Calculated properties

We ran r2SCAN+rVV10 on In2MnSe3S [P1] and found that its mean net atomic charge of Mn from Bader analysis is 1.14 e, its mean net atomic charge of In from Bader analysis is 1.17 e, its mean net atomic charge of Se from Bader analysis is -0.84 e and its mean net atomic charge of S from Bader analysis is -0.98 e. We ran r2SCAN meta-GGA on NiPdCuGa [I-4m2] and found that its mean net atomic charge of Ni from Bader analysis is -0.07 e, its mean net atomic charge of Pd from Bader analysis is -0.54 e, its mean net atomic charge of Cu from Bader analysis is 0.10 e and its mean net atomic charge of Ga from Bader analysis is 0.50 e. When CuCoMg4La2 [Amm2] is calculated with r2SCAN meta-GGA, the mean net atomic charge of La from Bader analysis is 0.97 e, the mean net atomic charge of Mg from Bader analysis is 0.92 e, the mean net atomic charge of Co from Bader analysis is -2.98 e and the mean net atomic charge of Cu from Bader analysis is -2.63 e. When Sn3Sr9N2 [P-3m1] is calculated with r2SCAN meta-GGA, the mean net atomic charge of Sr from Bader analysis is 1.27 e, the mean net atomic charge of Sn from Bader analysis is -2.35 e and the mean net atomic charge of N from Bader analysis is -2.00 e. When SrLaMnWO6 [I-4] is calculated with r2SCAN+U, the mean net atomic charge of Sr from Bader analysis is 1.64 e, the mean net atomic charge of La from Bader analysis is 2.15 e, the mean net atomic charge of Mn from Bader analysis is 1.55 e, the mean net atomic charge of W from Bader analysis is 2.82 e and the mean net atomic charge of O from Bader analysis is -1.36 e. When Nb2TaGe6 [C222] is calculated with r2SCAN meta-GGA, the mean net atomic charge of Ta from Bader analysis is 1.02 e, the mean net atomic charge of Nb from Bader analysis is 0.97 e and the mean net atomic charge of Ge from Bader analysis is -0.49 e. When AgCd2GaO4 [I-42m] is calculated with r2SCAN meta-GGA, the mean net atomic charge of Ag from Bader analysis is 0.58 e, the mean net atomic charge of Cd from Bader analysis is 1.24 e, the mean net atomic charge of Ga from Bader analysis is 1.89 e and the mean net atomic charge of O from Bader analysis is -1.24 e. We ran r2SCAN+rVV10 on PaHg2TlCl6 [Fm-3m] and found that its mean net atomic charge of Tl from Bader analysis is 0.82 e, its mean net atomic charge of Hg from Bader analysis is 0.03 e, its mean net atomic charge of Pa from Bader analysis is 2.67 e and its mean net atomic charge of Cl from Bader analysis is -0.59 e. When C12H14AgN7O3 [C2/c] is calculated with r2SCAN+rVV10, the mean net atomic charge of Ag from Bader analysis is 0.62 e, the mean net atomic charge of C from Bader analysis is 0.56 e, the mean net atomic charge of O from Bader analysis is -0.58 e, the mean net atomic charge of N from Bader analysis is -0.96 e and the mean net atomic charge of H from Bader analysis is 0.08 e. We ran r2SCAN meta-GGA on Nb5Ba5O14 [P2/m] and found that its mean net atomic charge of Ba from Bader analysis is 1.51 e, its mean net atomic charge of Nb from Bader analysis is 2.24 e and its mean net atomic charge of O from Bader analysis is -1.34 e. We ran r2SCAN+U+rVV10 on Fe2PbCl6 [C2/c] and found that its mean net atomic charge of Pb from Bader analysis is 1.38 e, its mean net atomic charge of Fe from Bader analysis is 1.32 e and its mean net atomic charge of Cl from Bader analysis is -0.67 e. When Sc3CBi [Cmcm] is calculated with r2SCAN meta-GGA, the mean net atomic charge of Sc from Bader analysis is 1.42 e, the mean net atomic charge of C from Bader analysis is -2.40 e and the mean net atomic charge of Bi from Bader analysis is -1.69 e.